DFT results

crystal	symmetry	theory	result
La3Cu9Ga2	Immm, No. 71	DFT (r2SCAN)	interband imaginary permittivity ε″ at 3 eV 9.9; interband imaginary permittivity ε″ at 5 eV 6.3
HfNi2Zn3	P6/mmm, No. 191	DFT (r2SCAN)	cell volume per atom 13.8 Å³/atom
Rb3AcPu2S6	C2/m, No. 12	r2SCAN+rVV10	average Rb Bader charge 0.80 e; average Ac Bader charge 2.05 e; average Pu Bader charge 1.84 e; average S Bader charge -1.35 e
WCr2Rh9	R3m	DFT (r2SCAN)	site-projected magnetic moment of W 0.03 μ_B
Ta3Mn2Rh	P4/mmm, No. 123	DFT (r2SCAN)	nearest-neighbour bond length d(Ta–Mn) 2.62 Å; nearest-neighbour bond length d(Ta–Rh) 2.79 Å
Ti4CSb	C2/c, No. 15	DFT (r2SCAN)	average QTAIM atomic volume of Ti 13.0 Å³; average QTAIM atomic volume of C 14.6 Å³; average QTAIM atomic volume of Sb 28.4 Å³
LiCaAs	Pnma, No. 62	r2SCAN + spin-orbit coupling	valence-band split-off energy 0.26 eV; valence-band spin-splitting energy 0.00 meV; linear-in-k valence-band spin-splitting parameter 0.00 eV Å; conduction-electron spin splitting 0.00 meV; CB spin-splitting coefficient α 0.00 eV Å
θ-CuGa2	P4/mmm, No. 123	DFT (r2SCAN)	worst-axis ρ_0λ 13.1 ×10⁻¹⁶ Ω m²
Mg12ZnIn3	P4/mmm	DFT (r2SCAN)	unscreened free-carrier plasma energy ħω_p 7.17 eV; minimum Drude plasma frequency over polarization directions 6.67 eV; energy of the lowest plasmon mode 11.38 eV; Q_LSP (−ε′/ε″) at 633 nm 2.1; total solar absorptance of an opaque surface 15 %; fraction of daylight transmitted by a 10-nm-thick film 20 %
Ti6Nb5Au	Immm, No. 71	DFT (r2SCAN)	magnitude of m_s(Ti) with SOC 0.51 μ_B
RbLiRuCl6	P312	r2SCAN+rVV10	hole effective density of states (Nv) at 300 K 2.7e+20 per cm³; energy offset ΔE to the next same-spin valence band 1.24 eV; depth of the opposite-spin valence-band top below the VBM 0.59 eV
MnFe5	Cmmm, No. 65	DFT (r2SCAN)	stiffness matrix element C11 273 GPa; stiffness matrix element C12 47.7 GPa; stiffness matrix element C13 120 GPa; stiffness matrix element C22 278 GPa; stiffness matrix element C23 139 GPa; stiffness matrix element C33 181 GPa
Ba4H4ICl3	P4mm, No. 99	r2SCAN+rVV10	cell volume per atom 24.6 Å³/atom
Ba5Hf2N6	P-1, No. 2	DFT (r2SCAN)	Ba 5p orbital occupancy per atom 5.9; Ba 5p-band center vs. VBM (occupied states) -12.28 eV; Hf 5d orbital occupancy per atom 2.5; Hf 5d-band center vs. VBM (occupied states) -1.78 eV; N 2p orbital occupancy per atom 4.5; N 2p-band center vs. VBM (occupied states) -1.14 eV
Mg4RhPtSi2	P-6m2	DFT (r2SCAN)	real part of the dielectric function at 633 nm 6.0; ε_2 at 633 nm 15
La6AgAu5	Immm	DFT (r2SCAN)	worst-axis ρ_0λ 15.1 ×10⁻¹⁶ Ω m²